{"compound": "MoPt2Se3Te3", "space_group": "No. 8", "method": "rev-vdW-DF2", "total magnetic moment per atom [μB per atom]": 0.11}
{"compound": "FeCo2InN", "space_group": "P4/mmm", "method": "PBEsol+SOC", "total magnetic moment per atom [μB per atom]": 0.62}
{"compound": "CrIr3", "space_group": "No. 221", "system": "+1.5% uniaxial strain along [111]", "method": "TPSS", "total magnetic moment per atom [μB per atom]": 0.30}
{"compound": "MoAu8", "space_group": "No. 139", "system": "on the lattice of MoIr8", "method": "HSE06", "total magnetic moment per atom [μB per atom]": 0.36}
{"compound": "MnCu14Ge", "space_group": "No. 123", "method": "mTASK", "total magnetic moment per atom [μB per atom]": 0.29}
{"compound": "Gd2O3 (gadolinium sesquioxide)", "space_group": "No. 194", "method": "PBEsol", "total magnetic moment per atom [μB per atom]": 2.80}
{"compound": "SrPtNi4", "space_group": "No. 187", "method": "r2SCAN", "total magnetic moment per atom [μB per atom]": 0.44}
{"compound": "CoS2O7", "space_group": "No. 2", "method": "PBEsol", "total magnetic moment per atom [μB per atom]": 0.30}